DFT results

formula	system	method	remark	quadrupole coupling C_Q of ⁷¹Ga [MHz]
low-density amorphous InGaZnO₄ (4.75 g/cm³)	Ga atom (bonded to 4 O; 3.95 Å from the defect) at an O vacancy (charge +2; the missing O was bonded to 2 In, 1 Ga and 1 Zn; nearest metals Ga at 2.1 Å, In at 2.2 Å, In at 2.7 Å, Zn at 2.9 Å and Ga at 3.1 Å)	HSE06 on r²SCAN geometries	such values missed their lab check; a learned potential made the glass; includes a lasting rearrangement of the glass	-19.0